Cs3Tl2MgBr9 (P-3m1) by r2SCAN+rVV10 -> mean atomic volume 35.3 A^3/atom
Cs3Sr2CaCl9 (P-3m1) by r2SCAN+rVV10 -> electric field gradient Vzz at Sr -0.138 ×10²¹ V/m², ηQ(Sr) 0.00, Sr quadrupolar coupling magnitude 1.01 MHz, highest nuclear quadrupole resonance frequency of strontium 0.169 MHz, electric field gradient Vzz at Ca 0.089 ×10²¹ V/m², ηQ(Ca) 0.00
YScCuZn (F-43m) by r²SCAN -> 3d-projected electron count per Zn site in the occupied bands 9.9, band center ε_3d − EF of occupied Zn states -7.29 eV
Ni7As (Fm-3m) by r²SCAN -> Ni-3d N(EF) per eV per Ni atom 0.90, As-4s N(EF) per eV per As atom 0.044, As-4p N(EF) per eV per As atom 0.28
SrLaRhO4 (I4mm) by r²SCAN -> electric field gradient Vzz at Sr -5.02 ×10²¹ V/m², ηQ(Sr) 0.00, Sr quadrupolar coupling magnitude 37.0 MHz, highest nuclear quadrupole resonance frequency of strontium 6.17 MHz, electric field gradient Vzz at La -11.4 ×10²¹ V/m², ηQ(La) 0.00
KSc(C2O4)2·2H2O (P6222) by r2SCAN+rVV10 -> electron density-of-states effective mass 4.2 m_e, Nc at 300 K 2.2e+20 per cm³, energy separation to the next conduction band 0.00 eV, hole effective mass 13 m_e, DOS effective mass m*_DOS (holes) 12 m_e, effective density of states in the valence band at 300 K 9.9e+20 per cm³
RuIrZnGa (F-43m) by r²SCAN -> mean atomic volume 13.5 A^3/atom
Zr3Ir2Sn3 (P-62m) by r²SCAN -> DOS at EF 0.58 per eV per atom
Na3AgH4 (Pmn2_1) by r²SCAN -> energy above the convex hull 42 meV atom⁻¹, E_coh 2.10 eV/atom, density ρ 2.52 g/cc
Li2PdI6 (P-31m) by r2SCAN+rVV10 -> ΔHf -0.68 eV/atom
Ni9Al2Sb (P4/mmm) by r2SCAN+SOC -> magnetocrystalline anisotropy constant -0.062 MJ/m³, E_MAE -0.0067 meV per magnetic atom
CaLaZnGe (F-43m) by r²SCAN -> shear modulus 29.8 GPa, modulus of elasticity in tension 75.1 GPa, transverse contraction ratio 0.26, density ρ 5.24 g/cc, bulk modulus 52.1 GPa, elastic anisotropy (universal index) 0.47
Na4InRh3O8 (R-3m) by r2SCAN+SOC -> SOC-induced valence-band spin splitting 0.00 meV, linear spin-splitting coefficient for holes 0.00 eV Å, spin splitting ΔCB 0.00 meV, coefficient α of the linear-in-k spin splitting in the conduction band 0.00 eV Å
Ta3N5 (Cmcm) by r2SCAN shifted to the HSE06 gap -> refractive index na at 589 nm 3.29, real part of the refractive index for E ∥ b at 589 nm 3.21, index of refraction along c at a wavelength of 589 nm 3.11
SrFeSbO5 (C2/c) by r2SCAN+U shifted to the HSE06 gap -> direct absorption onset at α = 1 μm⁻¹ 4.28 eV, theoretical blueshift of the absorption onset from the bandgap 0.29 eV, direct absorption onset at α = 10 μm⁻¹ 4.64 eV, linear absorption coefficient (direct transitions, 589 nm) 0.00 per μm, ideal PCE at 0.5 μm absorber thickness (direct transitions only) 0.0 %
Rb4La3CeS8 (R-3m) by r2SCAN+rVV10 -> avg. Bader charge (Rb) 0.80 e, avg. Bader charge (La) 1.92 e, avg. Bader charge (Ce) 1.89 e, avg. Bader charge (S) -1.36 e